Computed values

compound; space group; case; theory; calculated bandgap [eV]
SrNi₂Ge(11-20) surface; R-3m; t_film = 6.1 Å; HSE06 hybrid DFT; 0.0